## Cd<sub>2</sub>GeS<sub>4</sub> in I-4, tetragonal, with the lattice vectors of Cd<sub>2</sub>GeSe<sub>4</sub>
RS-DDH results
calculated lowest direct band-gap energy E<sub>dir</sub>: 2.818 eV

## Cd<sub>2</sub>La<sub>2</sub>CuAgP<sub>4</sub> in Cm, monoclinic
HSE12 results
calculated lowest direct band-gap energy E<sub>dir</sub>: 1.112 eV
hole effective mass m<sub>h</sub>* harmonically averaged over directions: 0.245 m0

## Bi<sub>3</sub>AsO<sub>4</sub>F<sub>4</sub> in P1, triclinic
DD-RSH-CAM results
calculated lowest direct band-gap energy E<sub>dir</sub>: 5.771 eV

## YMoN<sub>3</sub> in Ama2, orthorhombic, ε<sub>biax</sub> = +0.75% in the (010) plane
AM05 results
calculated lowest direct band-gap energy E<sub>dir</sub>: 1.240 eV